Simulation summary

formula & space group & theory & result & experimental value \\
\hline
sodium rhodium fluoride (Na$_{3}$RhF$_{6}$) & No. 14 & r²SCAN+rVV10 & formation energy -2.6 eV/atom & - \\
niobium antimonide (Nb$_{5}$Sb$_{4}$) & No. 87 & DFT-r2SCAN & density 8.18 g/cm³; energy above competing phases -24 meV/atom; cohesive energy 5.07 eV/atom; states at Fermi level 0.46 per eV per atom & density = 8.17 g/cm³ \\